Calculated properties

| compound | symmetry | method | remark | DOS within ~0.2 eV of E$_F$ [states/eV per atom] | DOS spin polarization near E$_F$ [%] | largest atomic spin magnetic moment [Bohr magnetons] |
|---|---|---|---|---|---|---|
| Fe3Li3Se4 | Cm | PBE | not the ground state | 0.799 | -76.31 | 3.133 |